Calculated properties

At the DFT-PBE level, NbMoN2 [P-6m2, #187] (at 7.5 GPa) shows a N(E) within ~0.2 eV of E_F of 0.444 states/eV per atom and a mean Fermi velocity ⟨v_F⟩ of 4.907 10⁵ m/s.